CdZrN₂ in R-3m, point defect O_N, 1 out of 14 / DFT-r2SCAN (remark: doubtful: it includes the strain energy of another functional's geometry) / substitution energy: -2.02 eV
ordered TaW₀.₅Mo₀.₅N₂ in P-6m2, point defect Pb_W, 1 out of 4 / DFT-PBE / substitution energy: 6.41 eV